First-principles data

## orthorhombic Ca3InP3 in No. 62, (100)-oriented surface
r2SCAN meta-GGA results
ionization potential: 3.56 eV

## Zn2MnTa2O8 in C2/c
HSE06 hybrid DFT results
calculated band gap: 4.30 eV

## trigonal ordered Ge0.25Si0.75O2 in No. 154, N interstitial
the study of a defect (r2SCAN, against HSE06's band edges) results
defect's formation energy in mid-gap, under the growth that favours it: 5.02 eV
interstitial's formation energy in mid-gap, from its element: 3.99 eV

## trigonal AgBa6Cu in No. 163
r2SCAN meta-GGA results
largest atomic moment: 0.02 μB
magnetisation: 0.00 T
size of the spin polarisation at Fermi level: 0.00 %

## cubic Bi3Ga5O12 in No. 230
r2SCAN meta-GGA results
formation energy: -1.78 eV/atom

## β-Ga2O3
HSE06 hybrid DFT results
calculated least direct gap: 4.17 eV
calculated band gap with spin-orbit coupling: 4.17 eV
density: 5.91 g/cm³
energy above competing phases: -315 meV/atom
experiment: smallest direct gap = 4.9 eV (β, ARPES), band gap = 5.0 eV (β), density = 5.88 g/cm³ (β, X-ray density)

## monoclinic Br5CsHg2 in No. 11
r2SCAN+rVV10 results
calculated band gap: 2.21 eV

## monoclinic AsBi3Se3 in No. 11, (001)-oriented surface
r2SCAN meta-GGA results
ionization potential: 5.16 eV

## tetragonal Al4Bi2SnTe in No. 121
QSGW results
least direct gap by QSGW: 1.37 eV

## V2RuGe in F-43m
r2SCAN meta-GGA results
density: 8.43 g/cm³
energy above competing phases: 80 meV/atom
cohesive energy: 5.26 eV/atom
states at Fermi level: 0.60 per eV per atom

## monoclinic O7V3 in No. 15
r2SCAN+U results
energy of a vacancy of O in a face: 2.19 eV

## monoclinic BaBi2O4 in No. 12
HSEsol results
volume: 21.0 Å³/atom